Calculated properties

| compound | space group | method | calculated band gap [eV] |
|---|---|---|---|
| Hg₂SnSiAs₄ | #82 | r2SCAN | 0.00 |